InVTe3 (P3m1) (+1% biaxial strain in the (0001) plane) was studied in PBE+D3(BJ), where its volume equals 30 Å³ per atom.